Calculated properties

Crystal; Case; Functional; Remark; Result
bare TiN(100) slab; "reaction [C3H4F3S]* + Ru(tmm)(CO)3 → [C3H4F3S]Ru(tmm)(CO)2* + CO (Ru(tmm)(CO)3 = tricarbonyl(trimethylenemethane)ruthenium) at a full inhibitor layer of CF3C2H4SH (bound by CF3C2H4SH → C3H4SF3* + ½ H2; 5.6 per nm²), less one molecule per cell,, 1.78 nm² cell"; rev-vdW-DF2//r2SCAN+rVV10; "not checked against measurements; from a constrained structure, not a true saddle"; transition-state energy relative to the separated reactants 4.33 eV
bare Cu(100); "reaction C4H9S* → C4H9* + S* at a full inhibitor layer of butanethiol (bound by BuSH → C4H9S* + ½ H2; 5.9 per nm²), 1.01 nm² cell"; transition-state theory on rev-vdW-DF2//r2SCAN+rVV10; "r2SCAN+rVV10 missed its lab check on layers' densities and losses; with estimated vibrations"; "forward activation energy from the Arrhenius equation at 250 °C 0.85 eV; log10 of the forward reaction rate constant in s⁻¹, T = 250 °C 5.3; lg(rf / s⁻¹) per site, reverse reaction excluded, T = 250 °C 5.3"
amorphous SiO2 with 4.1 F per nm²; "reaction RuCp2 → Ru(C5H5)* + C5H5* (opening one of the surface's Si-O bonds; RuCp2 = bis(cyclopentadienyl)ruthenium), 1.45 nm² cell, gas at 10 Pa"; transition-state theory on rev-vdW-DF2//r2SCAN+rVV10; "this method missed its lab check on sticking probabilities; one patch of a glass that a learned potential made; the slab has a lower form"; "activation energy for reaction out of the adsorbed state from the Arrhenius equation at 250 °C 3.35 eV; log10 k_fwd (k_fwd in s⁻¹, adsorbed reactant) at 250 °C -19.7; log10 of the reverse rate constant in s⁻¹ at 250 °C 11.4; lg(rf / s⁻¹) per site, reverse reaction excluded, T = 250 °C -27.6"
amorphous HfO2 with 6.7×10¹⁴ OH/cm²; "reaction O-H* + HfCpCl3 → O-HfCl3* + CpH (HfCpCl3 = trichloro(cyclopentadienyl)hafnium) at a full inhibitor layer of aniline (bound by aniline + OH* → C6H6N* + H2O; 4.2 per nm²), 1.19 nm² cell, gas at 10 Pa"; transition-state theory on HSE06-D3(BJ)//r2SCAN+rVV10; "not checked against measurements; a surface atom is drawn up, over an unknown barrier; from a constrained structure, not a true saddle; one patch of a glass that a learned potential made; the final products' energy is unknown; the inhibitors move aside, over an unknown barrier; with estimated vibrations"; "log10 of the site-normalised net rate (s⁻¹) at 150 °C, parallel reactions not considered -39.7; log10 of the site-normalised net rate (s⁻¹) at 250 °C, parallel reactions not considered -32.5; log10 of the site-normalised net rate (s⁻¹) at 350 °C, parallel reactions not considered -27.5"
Ru(0001) (clean surface); reaction MoO2(acac)2 → MoO2(acac)* + acac* (MoO2(acac)2 = bis(acetylacetonato)dioxomolybdenum), 1.57 nm² cell; optB88-vdW//r2SCAN+rVV10; not checked against measurements; reaction energy from the separated reactants to the adsorbed products -3.41 eV
0.50 ML O/W(110) in the (2×1) phase (3-fold hollow sites); full inhibitor layer of butanethiol (bound by BuSH → C4H9S* + ½ H2), 1.70 nm² cell, 5.3 molecules per nm²; r2SCAN+rVV10; -; electronic work function (eWF) 3.27 eV
amorphous Al2O3 with 7.2 OH per nm²; "reaction [C8H17O3P]H* + MoO2Cl2 → [C8H17O3P]MoO2Cl* + HCl at a full inhibitor layer of octylphosphonic acid (bound by OctPO3H2 → OctPO3H2*; 4.5 per nm²), less one molecule per cell,, 1.11 nm² cell"; optB88-vdW//r2SCAN+rVV10; "not checked against measurements; a chelated product may be lower; one patch of a glass that a learned potential made; the reference layer relaxed to a lower form; the slab has a lower form"; ΔE, separated reactants → separated products 0.21 eV